First-principles data

When MnFe6In5O18 (Pnnm) is calculated with r2SCAN+U+rVV10, the average volume per atom is 12 Å3/atom. We ran DFT (r2SCAN) on In<sub>3</sub>Y<sub>2</sub>N<sub>5</sub> (No. 156) and found that its average volume per atom is 15 Å3/atom. When NbCu<sub>3</sub>BaO<sub>5</sub> (No. 1) (no spin) is calculated with DFT (r2SCAN), the average volume per atom is 14 Å3/atom. We ran r2SCAN+rVV10 on Hg<sub>3</sub>CaAs<sub>6</sub>O<sub>18</sub>Br<sub>2</sub> (No. 2) and found that its average volume per atom is 13 Å3/atom.